Simulation summary

TiAu6Al2 in Fmmm, no. 69 by r²SCAN -> permittivity at 633 nm (ε1) 2.7, permittivity at 633 nm (ε2) 28
BaCu2P4 in Fddd, no. 70 by r²SCAN -> mean Bader basin volume (Ba) 24.8 Å³, mean Bader basin volume (Cu) 13.9 Å³, mean Bader basin volume (P) 19.7 Å³
TiVRu in P3m1 by r²SCAN -> net magnetic moment 0.00 μB per atom
Ba2CeFeO6 in Fm-3m by r2SCAN+U -> mean Bader basin volume (Ba) 22.4 Å³, mean Bader basin volume (Ce) 14.6 Å³, mean Bader basin volume (Fe) 7.1 Å³, mean Bader basin volume (O) 13.3 Å³
Cu4ScTe4 in I-42m, no. 121 by r²SCAN -> field gradient Vzz (Sc) -0.60 ×10²¹ V/m², field gradient's asymmetry (Sc) 0.00, quadrupole coupling size (Sc) 3.18 MHz, highest NQR line (Sc) 0.682 MHz, field gradient Vzz (Te) -7.50 ×10²¹ V/m², field gradient's asymmetry (Te) 0.02
NiPt2 in Immm, no. 71 by r²SCAN -> states at the Fermi level 1.03 per eV per atom
SrPdP in P213, no. 198 by r²SCAN -> nearest neighbours (Pd–P) 2.34 Å, nearest neighbours (Sr–P) 3.11 Å
La4Rh12B3As in Im-3m, no. 229 by r²SCAN -> permittivity at 633 nm (ε1) 5.1, permittivity at 633 nm (ε2) 25
Heusler Ni2MnGe in Fm-3m by r²SCAN -> shear modulus 35.2 GPa, Young's modulus 98.8 GPa, Poisson ratio 0.41, density 8.48 g/cm³, hydrostatic bulk modulus 174 GPa, universal anisotropy index 16
BaPbI4 in C2/m by r2SCAN shifted to the HSE06 gap with spin–orbit coupling -> onset of direct absorption at 1 per μm 2.86 eV, theoretical onset above band gap 0.09 eV, onset of direct absorption at 10 per μm 3.17 eV, direct absorption at 589 nm 0.00 per μm, efficiency of an ideal solar cell 0.5 μm thick by direct absorption 6.0 %
BaNiPuSe3 in Cmcm by r2SCAN+rVV10 -> volume 25.3 Å³ per atom
CeAsO3 in P21/c, no. 14 by r2SCAN+U -> elastic constant (C11) 118 GPa, elastic constant (C12) 56.1 GPa, elastic constant (C13) 88.4 GPa, elastic constant (C22) 154 GPa, elastic constant (C23) 79.0 GPa, elastic constant (C33) 149 GPa